DFT (PBEsol) gives Al substituting for Sn (site 1 of 2) in SnGe4 (Cm) (1 in 6) an electronic density of states near the Fermi level (within about 0.4 eV) of 0.144 states/eV per atom.

HISS predicts that a Ni-on-Ga substitution (Ni_Ga) in Ga2Se2Te (I41md, No. 109) (site fraction 1/16) (remark: doubtful) has a calculated largest gap near E_F of 1.741 eV.

HSE06 hybrid DFT predicts that Si substituting for Ge in In2Ge2O7 (Fd-3m) (1 in 8) has a calculated largest gap near E_F of 3.115 eV and a calculated gap between the highest occupied and lowest unoccupied levels of 3.115 eV. In the lab, undoped In2Ge2O7 (C2/m) shows a band gap of 4.43 eV.

r2SCAN meta-GGA gives a Ba-on-Rb substitution (Ba_Rb) in Rb2PdI6 (Fm-3m, No. 225) (site fraction 1/8) a mean dopant–neighbour distance over the 12 closest atoms of 3.895 angstrom and a relative change in volume per atom of -1.903 %.